GeSb2Te4 (R-3m), +4.5% biaxial strain in the (0001) plane
functional: PET-OMat-S (machine-learned potential)
volume: 31 Å³/atom